Computed values

| crystal | case | theory | shortest bond length from Fe to I [Å] | longest bond length from Fe to I [Å] | shortest bond length from Fe to water [Å] | longest bond length from Fe to water [Å] |
|---|---|---|---|---|---|---|
| [FeI2(H2O)4]⁺ dissolved in water | octahedral, sextet | B3LYP-D4/C-PCM with no outer waters | 2.630 | 2.667 | 2.106 | 2.187 |